Simulation summary

gaseous ZnMe(dmae) (name: (2-dimethylaminoethoxo)(methyl)zinc) was studied in binary-encounter-Bethe (BEB) theory on G0W0 levels//ωB97X-D3(BJ) (remark: not checked against measurements), where its total electron-impact ionization cross section at 70 eV equals 20.9 Å², its total electron-impact ionization cross section at 100 eV equals 20.9 Å², its total electron-impact ionization cross section at 200 eV equals 17.6 Å², its total electron-impact ionization cross section at 500 eV equals 11.0 Å² and its total electron-impact ionization cross section at 1000 eV equals 6.85 Å².
Within binary-encounter-Bethe (BEB) theory on G0W0 levels//ωB97X-D3(BJ), gaseous SiHFBr (name: bromofluorosilyl radical) (remark: not checked against measurements) is found to have a total electron-impact ionization cross section at 70 eV of 8.48 Å², a total electron-impact ionization cross section at 100 eV of 8.17 Å², a total electron-impact ionization cross section at 200 eV of 6.42 Å², a total electron-impact ionization cross section at 500 eV of 3.75 Å² and a total electron-impact ionization cross section at 1000 eV of 2.27 Å².